DFT results

| Compound | Theory | Interfacial energy σ [J/m²] |
|---|---|---|
| vanadium on top of SiGe(001) | DFT (r2SCAN) | 0.20 |
| Er3Si5 on top of silicon(001), with H segregated at the interface | DFT (r2SCAN) | 0.90 |
| ZrPd3 on top of 4H-SiC(000-1) | DFT (r2SCAN) | 1.44 |
| Ti2Pd on β-Ga2O3(010) | DFT (r2SCAN) | -1.27 |
| MgRh on CdS(10-10) | DFT (r2SCAN) | 0.05 |
| vanadium aluminum carbide on top of zinc telluride (001) | DFT (r2SCAN) | 0.69 |
| pentatantalum trisilicide on top of silicon(111), with Ir segregated at the interface | DFT (r2SCAN) | 0.95 |
| erbium monosilicide on top of silicon(001), with Se segregated at the interface | DFT (r2SCAN) | 0.67 |
| rhenium on top of indium phosphide (110) | DFT (r2SCAN) | 1.10 |
| Ni3Sn4 on β-Ga2O3(001) | DFT (r2SCAN) | 1.41 |
| titanium aluminide on top of zinc telluride (110) | DFT (r2SCAN) | 0.85 |
| AuCu on 3C-SiC(001) | DFT (r2SCAN) | 0.84 |
| tungsten disilicide on top of silicon(001), with In segregated at the interface | DFT (r2SCAN) | 1.72 |
| WIr on top of zinc oxide (10-10) | DFT (r2SCAN) | 2.11 |
| Mo3P on GaSb(110) | DFT (r2SCAN) | 1.20 |
| erbium on top of boron arsenide (001) | DFT (r2SCAN) | -1.57 |
| rhodium germanide on top of diamond(111) | DFT (r2SCAN) | 4.43 |
| iridium on top of InAlAs2(001) | DFT (r2SCAN) | 0.72 |
| NbIr3 on top of 4H-SiC(000-1) | DFT (r2SCAN) | 1.50 |
| Zn on InGaAs2(110) | DFT (r2SCAN) | 0.64 |
| Ta2Se on 3C-SiC(110) | DFT (r2SCAN) | 1.65 |
| Ag on AlN(000-1) | DFT (r2SCAN) | 2.26 |
| iridium oxide on top of aluminum antimonide (110) | DFT (r2SCAN) | -6.12 |
| dimolybdenum carbide on top of AlGaAs2(110) | DFT (r2SCAN) | 1.76 |